First-principles data

Q: What does r²SCAN give for the germanium–gallium complex (Ge_Al–Ga_Al) in 2H-AlN (charge -1)?
A: The q_Bader(Al) averaged over 2 atoms 3.5 Å from the defect center is 2.41 e, the q_Bader(Al) averaged over 4 atoms 4.1 Å from the defect center is 2.41 e, the Q_N (Bader, single atom at r = 4.6 Å from the defect centre) is -2.41 e, the Q_Al (Bader, single atom at r = 4.6 Å from the defect centre) is 2.41 e, the Q_Al (Bader, single atom at r = 5.0 Å from the defect centre) is 2.43 e and the Q_N (Bader, single atom at r = 5.1 Å from the defect centre) is -2.41 e.

Task: estimate the r2SCAN on r2SCAN+rVV10 geometries result for a surface Al atom (bonded to 5 O, and to Br of the adsorbate; 0.1 Å below the adsorbate-free surface's top heavy atom) beside reacted HBr (split into Br (on Al) and H (on O)) on clean α-Al2O3(1-102) surface (coverage 0.82 per nm²) (remark: other products may be lower).
Answer: atoms-in-molecules (AIM) charge on Al in the ground state 2.48 e and final-state partial charge on Al from Bader analysis, including the charge of the core hole 2.78 e